Nb₂Ta in No. 65
functional: DFT (PBEsol)
ΔH_f: 0.0 eV/atom